- NaIn3P2Te2 [P-4m2]: r2SCAN hole effective mass m_h* harmonically averaged over directions 0.854 m_e
- InAl4P4As [R3m]: SCAN hole effective mass m_h* harmonically averaged over directions 0.362 m_e
- In2Ga3AlP6 [P3m1]: PBEsol hole effective mass m_h* harmonically averaged over directions 0.274 m_e, shear modulus (VRH average) 41.94 GPa, Young's modulus (Voigt–Reuss–Hill average) 106.5 GPa, elastic stiffness coefficient c11 136.2 GPa, elastic stiffness coefficient c12 51.35 GPa
- magnesium cyanamide (MgCN2) [R-3m], under 4 GPa: LDA hole effective mass m_h* harmonically averaged over directions 1.226 m_e
- SrPb3Se4 [Cmmm]: r2SCAN (remark: doubtful) hole effective mass m_h* harmonically averaged over directions 0.152 m_e
- Be2Si2As3P [C2]: r2SCAN hole effective mass m_h* harmonically averaged over directions 0.248 m_e, highest zone-center phonon frequency of the computed cell 568.3 1/cm, energy relative to the composition-weighted average of BeSiP2 and BeSiAs2 in their I-42d forms 3.889 meV per atom
- Lu4N2TeSSe [Cm]: PBEsol (remark: doubtful) hole effective mass m_h* harmonically averaged over directions 0.372 m_e
- RbKTl2Br2Cl2 [P2/m]: PBEsol (remark: doubtful) hole effective mass m_h* harmonically averaged over directions 1.120 m_e